Crystal, Space group, Theory, Energy relative to the C2/m order [meV/atom]
triclinic HgSn2Cd2Te5, "P1, #1", PET-OMAD-S (machine-learned potential), 0.419